Calculated properties

HoIrSi (Pnma) was studied in DFT (r2SCAN), where its CIELAB lightness equals 70, its redness (a*) equals -1, its b* (CIELAB color) equals -1 and its CIELAB chroma C* equals 1.
Within DFT (r2SCAN), cubic LiRhPdIn (F-43m) is found to have a CIELAB lightness of 81, a redness (a*) of 1, a b* (CIELAB color) of 5 and a CIELAB chroma C* of 5.
Within DFT (r2SCAN), V5Mo4Cr (P4/mmm) is found to have a CIELAB lightness of 81, a redness (a*) of -2, a b* (CIELAB color) of 2 and a CIELAB chroma C* of 3.
Within DFT (r2SCAN), orthorhombic Ba3Sn2Ge2 (Immm) is found to have a CIELAB lightness of 69, a redness (a*) of -4, a b* (CIELAB color) of -8 and a CIELAB chroma C* of 9.